Task: estimate the r2SCAN meta-GGA result for a Zn atom (bonded to 4 O; to 3 O without the defect; 3.36 Å from the defect) at interstitial H (charge +1; as a hydroxyl; nearest metals Ga at 2.4 Å, Zn at 2.6 Å, Ga at 2.7 Å, Ga at 2.9 Å and Zn at 3.0 Å) in amorphous InGaZnO_x (In/Ga/Zn molar ratio 1/3/2) (remark: not checked against measurements; a learned potential made the glass; without the cell's charged background, about 0.2 eV higher per unit of positive charge; with the core hole its sign may differ).
Answer: initial-state Zn 1s binding energy relative to the average for zinc in the defect-free film 0.78 eV and initial-state chemical shift of the Zn 1s XPS binding energy from the same atom's defect-free value 0.23 eV

Q: What does rev-vdW-DF2 give for an adatom of H on free-standing monolayer TiS3 (remark: depends on the cell's size; a carrier spreads over the cell; the same atoms are lower as another defect; not checked against measurements)?
A: The formation energy for charge state q = 0, with H2 gas as the source is 0.70 eV.